According to r²SCAN, SrAgCuGe$_{2}$ in F222 has an atomic volume of 20.0 Å^3/atom.